Q: What does r2SCAN give for diffusion of the pair of substitutional Cl and a vacancy on Cu sites along the (101)[010] symmetric tilt grain boundary in θ-CuAl2 (remark: not checked against measurements; the defect's lowest form includes an antisite, and might come apart; a path might leave an antisite behind; a lower structure of the clean boundary exists; a lower path may exist)?
A: The migration energy barrier in the [010] direction is 2.46 eV, the migration energy barrier in the [-101] direction is 2.46 eV, the lowest activation energy for migration along the boundary minus that in the bulk is 1.09 eV and the migration barrier in the easiest direction minus the bulk's, plus the segregation energy is -0.37 eV.

Task: estimate the r²SCAN+rVV10 result for gallium and lutetium co-doped zinc blende AlN, 4.17 at.% Ga and 4.17 at.% Lu on the cation sublattice (zero stress, one Al<sub>44</sub>Ga<sub>2</sub>Lu<sub>2</sub>N<sub>48</sub> special quasirandom structure (SQS)) (remark: not checked against measurements).
Answer: ΔE relative to wurtzite 50.6 meV per formula unit

Task: estimate the HSE06-D3(BJ)//r²SCAN+rVV10 result for the reaction Hf(CH3CN)2* + 4 F* → Hf vacancy + HfF4(CH3CN)2(g) at a top Hf atom (originally bonded to 6 F; already out on the surface, 6.3 Å from its lattice site) on surface-fluorinated monoclinic HfO<sub>2</sub>(-111) (F coverage: 18.3 atoms/nm²) (rebuilt surface, 1.31 nm² simulation cell) (remark: not checked against measurements; the surface has many rebuilt forms, and lower ones may exist; the surface is metastable, as it has a lower form).
Answer: desorption energy of the volatile etch product 4.01 eV

Q: What does a mean-field microkinetic model on optB88-vdW//rev-vdW-DF2 (worse than guessing on published processes) give for thermal Rh ALD on Rh(211) with [Rh(hfac)(CO)<sub>2</sub>] as precursor and B<sub>2</sub>H<sub>6</sub> as co-reactant (doses: 10 Pa for 2 s then 100 Pa for 10 s, with 5 s purges, hfac: hexafluoroacetylacetonate) (remark: this model missed its lab check; every site acts as a step edge in the model; the precursor already loosens a ligand as it lands; the model has no sink for the precursor's carbon, so any that stays limits growth; saturation is unsure, as dense layers rebuild the surface; no growth of Rh, with solid B favoured; that may be false, as this functional puts deposition too far uphill)?
A: The net Rh growth per cycle at 200 °C is 0.00 atoms/nm², the net Rh growth per cycle at 300 °C is 0.00 atoms/nm² and the net Rh growth per cycle at 400 °C is 0.00 atoms/nm².

Q: What does r²SCAN+rVV10 give for tetragonal (P42/nmc) Hf0.25Zr0.75O2 with Ca on 6.25% of the cation sites and compensating vacancies on 3.12% of the O sites (stress-free, one quasi-random Zr23Hf7Ca2O62 cell) (remark: this method missed its lab check; the tetragonal cell is distorted, and is tetragonal only on average)?
A: The energy relative to the polar orthorhombic Pca2_1 phase is -25.8 meV per formula unit.

Q: What does PBEsol on HSE06 geometries give for S<sub>N</sub>–V<sub>Ga</sub> in wurtzite GaN in P6<sub>3</sub>mc (charge 0, spin 1, about C1 symmetry, nucleus: Ga with 4 N at 1.92 to 1.95 Å, 1.94 Å from the atom with the most spin)?
A: The ⁶⁹Ga quadrupolar coupling constant C<sub>Q</sub> is 9.84 MHz and the net spin within the atom's Voronoi cell is 0.000 electrons.

Task: estimate the HSE06 result for B on Si's site next to Mg on Si's site in 4H-SiC in P63mc (4H polytype, charge 0, spin 3/2, on the quasi-cubic site of Si and the quasi-cubic site of Si, about C1 symmetry, nucleus: Mg with 4 C at 2.12 to 2.16 Å, part of the defect, 2.12 Å from the atom with the most spin) (remark: the ground state is unsure; the sign means little, as η is near 1).
Answer: ²⁵Mg nuclear quadrupole coupling constant 3.40 MHz and quadrupole asymmetry parameter 0.99

Task: estimate the one-shot HSE06 on r²SCAN+rVV10 orbitals and geometries result for a vacuum-separated ZrO<sub>2</sub> (101) slab containing 8 cation layers and constructed from the monoclinic structure (space group P21/c) (H<sub>2</sub>O uptake: 2 per 42 Å² per face) (remark: not checked against measurements; sensitive to the arrangement of H; the k-mesh can miss a band edge).
Answer: mean ionization potential (IP) of the top and bottom surfaces 7.93 eV, average electron affinity (EA) of the top and bottom surfaces 2.18 eV and computed VBM–CBM gap (counting any surface states) 5.8 eV

Task: estimate the r2SCAN result for an In atom (bonded to 5 O; 3.33 Å from the defect) at an O vacancy (charge +2; the missing O was bonded to 2 In, 1 Ga and 1 Zn; nearest metals Zn at 2.0 Å, Ga at 2.5 Å, In at 2.6 Å, In at 2.7 Å and Ga at 2.8 Å) in a-InGaZnO (In:Ga:Zn = 2:1:2) (remark: not checked against measurements; a learned potential made the glass; without the cell's charged background, about 0.2 eV higher per unit of positive charge; with the core hole its sign may differ).
Answer: initial-state In 1s core-level binding energy shift relative to the In average in the defect-free film 0.23 eV and initial-state In 1s core-level shift (CLS) from the same atom's binding energy in the pristine structure 0.18 eV

Q: What does PBEsol on HSE06 geometries give for Al<sub>Hf</sub>–Si<sub>Hf</sub> in polar orthorhombic HfO<sub>2</sub> in Pca2<sub>1</sub> (charge 0, spin 1/2, about C1 symmetry, nucleus: O with 1 Si at 1.66 Å and 2 Hf at 2.19 to 2.34 Å, 2.57 Å from the atom with the most spin) (remark: a lower, rearranged state exists; the electron may be partly the host's own)?
A: The ¹⁷O isotropic hyperfine coupling constant is -12.9 MHz, the anisotropic ¹⁷O hyperfine coupling constant b (A∥ = a + 2b) is -14.7 MHz, the oxygen-17 quadrupole coupling constant (QCC) is -3.79 MHz and the net spin within the atom's Voronoi cell is 0.091 electrons.

Q: What does PBEsol give for ZrO<sub>2</sub>:Ca (Pca2₁, 6.25% cation-site substitution, 3.12% of O sites vacant for charge balance) ((001)-oriented film at 0% biaxial strain, single Zr<sub>30</sub>Ca<sub>2</sub>O<sub>62</sub> special quasirandom structure) (remark: not checked against measurements; the polar phase is strongly distorted)?
A: The a-axis lattice constant is 5.206 Å, the b-axis lattice parameter is 5.079 Å and the c is 5.123 Å.

Q: What does r2SCAN give for an O atom (bonded to 1 In and 2 Ga; 2.78 Å from the defect) at interstitial H (charge -1; as a hydroxyl; nearest metals Ga at 2.3 Å, Ga at 2.6 Å, In at 2.6 Å, Ga at 2.6 Å and In at 2.7 Å) in a-In-Ga-O (cation ratio In:Ga = 1:1) (remark: not checked against measurements; a learned potential made the glass; metals trap two of the electrons, and in HSE06 such forms are almost never as stable as charge +1; includes a lasting rearrangement of the glass; without the cell's charged background, about 0.2 eV higher per unit of positive charge; with the core hole its sign may differ)?
A: The initial-state O 1s core-level binding energy shift relative to the O average in the defect-free film is 0.45 eV and the initial-state O 1s core-level shift (CLS) from the same atom's binding energy in the pristine structure is 0.34 eV.

Q: What does transition-state theory on r²SCAN+rVV10 give for the reaction Ga-O + NH3 → Ga-NH2 + H-O of one molecule with one Ga-O bond in a-Ga<sub>2</sub>O<sub>3</sub> (one bond chosen as representative, 1.88 Å long, coordination 4 O at the attacked Ga and 3 Ga at the leaving O, angles to the bond at that O 123° and 136°) (remark: not checked against measurements; a learned potential made the glass; other bonds change too; the search is unsure in glasses with a metal; the attacked bond doesn't fully break; no tunnelling or back reaction)?
A: The log10(r/s⁻¹) for the per-bond rate r at 400 °C and an equilibrium gas pressure of 1 bar is -10.4 and the log10(r/s⁻¹) for the per-bond rate r at 900 °C and an equilibrium gas pressure of 1 bar is -4.0.

Q: What does LDA on r²SCAN+rVV10 geometries give for a free-standing (001) film of 6 cation layers cut from polar orthorhombic (Pca21) Hf0.5Zr0.5O2 (polar axis c, Hf and Zr in alternate planes, 1×2 cell, with 2 × (OH⁻ added on the positive face and H⁺ added on the negative face), doped with 2 Nd for Hf and 1 O vacancy per 53 Å² cell, dopants in the outermost cation layer at the polarization's positive face) (remark: the same calculation in r2SCAN+rVV10 missed its lab check; includes a lasting rearrangement of the host; the doped film is only metastable with the dopants in the middle; includes a rearrangement of a face with the dopants in the middle)?
A: The Nd segregation energy relative to the central layer of the film, negative for favorable segregation is -0.531 eV per Nd.

Q: What does RPBE on r²SCAN geometries give for Be in solid solution in WC in P-6m2 (element-rich limits at μ<sub>i</sub> = μ<sub>i</sub>(pure element) or where a vacancy formation energy reaches zero, other compounds neglected) (remark: not checked against measurements)?
A: The equilibrium activation energy for diffusion by the interstitial mechanism, relative to its most stable site (W-rich limit) is 5.05 eV and the equilibrium activation energy for diffusion by the interstitial mechanism, relative to its most stable site (C-rich limit) is 5.05 eV.

Q: What does r2SCAN give for an O atom (bonded to 3 In; 1.76 Å from the defect) at interstitial H (charge -1; as a hydroxyl; nearest metals In at 2.4 Å, In at 2.6 Å, In at 2.6 Å, In at 2.9 Å and In at 2.9 Å) in amorphous In2O3 (remark: not checked against measurements; a learned potential made the glass; it may ionize in a larger cell; metals trap two of the electrons, and in HSE06 such forms are almost never as stable as charge +1; includes a lasting rearrangement of the glass; without the cell's charged background, about 0.2 eV higher per unit of positive charge; with the core hole its sign may differ)?
A: The initial-state O 1s core-level binding energy shift relative to the O average in the defect-free film is -0.26 eV and the initial-state O 1s core-level shift (CLS) from the same atom's binding energy in the pristine structure is -0.21 eV.